Computed values

| Formula | Theory | Remark | Result |
|---|---|---|---|
| gas-phase reaction PH2(SMe) → PH + MeSH | ωB97M-V//PBE0-D3(BJ) | not checked against measurements; the saddle lies below the separated products; the products need a change of spin | ΔH^‡(298 K), single step 224.8 kJ mol⁻¹; ΔG^‡ for one step at 298 K, 1 bar 223 kJ mol⁻¹; ΔG^‡ for one step at 500 K, 1 bar 222 kJ mol⁻¹; ΔG^‡ for one step at 700 K, 1 bar 221 kJ mol⁻¹ |
| CH2CH(CH2)O on Ir(111) | rev-vdW-DF2 | this method missed its lab check | formation energy relative to CH4(g), H2O(g) and H2(g) 2.44 eV |